DFT results

orthorhombic Hg2BeTe3 (space group Cmc21)
functional: HSE06 + SOC
intrinsic Seebeck coefficient along the a axis at 600 K: -400 uV/K
intrinsic Seebeck coefficient along the a axis at 900 K: -310 uV/K
thermopower S (undoped, b direction, 600 K): -516 uV/K
thermopower S (undoped, b direction, 900 K): -369 uV/K
intrinsic c-axis thermopower at 600 K: -643 uV/K
intrinsic c-axis thermopower at 900 K: -380 uV/K

cubic CaCu3Fe2Sb2O12 (space group Pn-3)
functional: r2SCAN+U and HSE06
highest LO frequency of the IR-active modes: 728 cm-1